Co3IrRu3 (P3m1) | PBEsol | electronic density of states near the Fermi level (within about 0.4 eV) 1.070 states/eV per atom | spin polarisation in the vicinity of the Fermi level -10.11 % | Voigt–Reuss–Hill shear modulus 157.9 GPa | aggregate Young's modulus Y (VRH) 402.1 GPa | C11 544.8 GPa | C12 192.9 GPa
Al3Ni2Ru3Ti2 (P4mm), neutral missing Ti atom (v_Ti) (next to 1 Al, 8 Ru and 5 Ti), 40-atom supercell, referenced to the pure elements | optB88-vdW (remark: doubtful: it includes the strain energy of another functional's geometry) | defect formation energy 3.67 eV
AlFe3Y2 (P63/mmc) | HSE06 | theoretical bandgap energy 0.00 eV
CsF2(001) surface (I4/mmm), slab thickness = 14.2 Å | HSE06 (remark: doubtful: it includes the strain energy of another functional's geometry) | specific surface energy -0.05 J m⁻²
Mn2S6Ta, Se atom occupying a S lattice site (Se_S) (next to 2 Mn and 1 Ta) in a sheet, 1 out of 18 | PBEsol (remark: doubtful: the result may have an error that comes from the set-up or the analysis) | work function φ 5.49 eV
Ag3Au8, (100)-oriented slab, approximately 13 Å thick, {510} in cubic notation, with mercury replacing the outermost gold | WC | work function φ 4.13 eV
AgAuBr6Cs8 (Immm) | vdW-DF2 | cell volume per atom 50.0 Å³ per atom
HfNScZr2 (P2/m), W atom occupying a Sc lattice site (W_Sc), 1 out of 6 | r²SCAN | electronic density of states near the Fermi level (within about 0.4 eV) 0.773 states/eV per atom
Al3MoRu4 (I4/mmm), Cu atom occupying a Ru lattice site (Cu_Ru), 1 out of 16 | PBEsol | electronic density of states near the Fermi level (within about 0.4 eV) 0.371 states/eV per atom
BaGa2Ni(10-10) surface (R-3m), slab thickness = 6.0 Å | HSE06 | theoretical bandgap energy 0.00 eV
TiCo2Al2 (I4/mmm), Hf substituting for Ti, 1 in 5 | PBEsol | unit cell dimension a 2.781 Å | c lattice constant 17.05 Å | average bond length at the dopant site (12 nearest neighbors) 2.853 Å | change in average atomic volume 1.493 %
As2Zn (I4122), neutral missing Zn atom (v_Zn), 24 atoms per supercell | r²SCAN | average displacement of first-nearest-neighbor atoms away from the defect site 0.089 Å | maximum host-atom displacement 0.110 Å